Simulation summary

HSE06 run on hexagonal La₂O₃, chromium incorporated on the lanthanum sublattice (Cr_La) finished: nearest-neighbour Cr–O distance, charge state +3 = 1.62 Å, off-center distance of the Cr dopant, charge state +3 = 0.73 Å, nearest-neighbour Cr–O distance, charge state +2 = 1.66 Å, off-center distance of the Cr dopant, charge state +2 = 0.76 Å, nearest-neighbour Cr–O distance, charge state +1 = 1.77 Å, off-center distance of the Cr dopant, charge state +1 = 0.73 Å
r2SCAN run on α-Ga2O3 (space group R-3c), interstitial Cr finished: nearest-neighbour Cr–O distance, charge state +6 = 1.66 Å, nearest-neighbour Cr–O distance, charge state +5 = 1.70 Å, nearest-neighbour Cr–O distance, charge state +4 = 1.79 Å, nearest-neighbour Cr–O distance, charge state +3 = 1.96 Å, nearest-neighbour Cr–O distance, charge state +2 = 2.02 Å
DD-RSH-CAM run on anatase TiO₂ (space group #141), chromium incorporated on the titanium sublattice (Cr_Ti) (remark: this charge state isn't settled) finished: nearest-neighbour Cr–O distance, charge state +3 = 1.70 Å, off-center distance of the Cr dopant, charge state +3 = 0.25 Å, nearest-neighbour Cr–O distance, charge state +1 = 1.75 Å, off-center distance of the Cr dopant, charge state +1 = 0.17 Å, nearest-neighbour Cr–O distance, charge state 0 = 1.77 Å, off-center distance of the Cr dopant, charge state 0 = 0.07 Å
HSE06 run on Cu2O (space group Pn-3m), interstitial Cr finished: nearest-neighbour Cr–O distance, charge state 0 = 1.96 Å
r2SCAN run on cubic perovskite SrTiO₃, chromium incorporated on the strontium sublattice (Cr_Sr) finished: nearest-neighbour Cr–O distance, charge state +4 = 1.54 Å, off-center distance of the Cr dopant, charge state +4 = 1.19 Å, nearest-neighbour Cr–O distance, charge state +3 = 1.54 Å, off-center distance of the Cr dopant, charge state +3 = 1.15 Å, nearest-neighbour Cr–O distance, charge state +1 = 1.89 Å, off-center distance of the Cr dopant, charge state +1 = 1.05 Å
HSE06 run on HfO₂ (space group #137), chromium incorporated on the hafnium sublattice (Cr_Hf) (remark: this charge state isn't settled) finished: nearest-neighbour Cr–O distance, charge state -1 = 1.96 Å, off-center distance of the Cr dopant, charge state -1 = 0.35 Å, nearest-neighbour Cr–O distance, charge state -2 = 2.07 Å, off-center distance of the Cr dopant, charge state -2 = 0.23 Å, nearest-neighbour Cr–O distance, charge state -4 = 2.04 Å, off-center distance of the Cr dopant, charge state -4 = 0.30 Å
HSE06 run on cubic Sc₂O₃ (space group #206), chromium at an interstitial site (Crᵢ) finished: nearest-neighbour Cr–O distance, charge state +4 = 1.87 Å, nearest-neighbour Cr–O distance, charge state +3 = 1.99 Å, nearest-neighbour Cr–O distance, charge state +2 = 2.04 Å, nearest-neighbour Cr–O distance, charge state +1 = 2.11 Å, nearest-neighbour Cr–O distance, charge state 0 = 2.15 Å
DD-RSH-CAM run on wurtzite BeO, chromium incorporated on the beryllium sublattice (Cr_Be) (remark: this charge state isn't settled) finished: nearest-neighbour Cr–O distance, charge state 0 = 1.94 Å, off-center distance of the Cr dopant, charge state 0 = 0.16 Å, nearest-neighbour Cr–O distance, charge state -1 = 2.00 Å, off-center distance of the Cr dopant, charge state -1 = 0.05 Å, nearest-neighbour Cr–O distance, charge state -2 = 1.97 Å, off-center distance of the Cr dopant, charge state -2 = 0.11 Å